Computed values

- Li1 Si3 Sr2 [Fddd], p-type carriers: HSE06 + SOC peak τ-scaled power factor σS²/τ at room temperature 8.1 ×10¹⁰ W/(m K² s), peak τ-scaled power factor σS²/τ at 600 K 14 ×10¹⁰ W/(m K² s), peak τ-scaled power factor σS²/τ at 900 K 11 ×10¹⁰ W/(m K² s)
- Ag2 Ca1 S4 Sn1 [I-42m], p-type carriers: HSE06 + SOC peak τ-scaled power factor σS²/τ at room temperature 21 ×10¹⁰ W/(m K² s), peak τ-scaled power factor σS²/τ at 600 K 50 ×10¹⁰ W/(m K² s), peak τ-scaled power factor σS²/τ at 900 K 65 ×10¹⁰ W/(m K² s)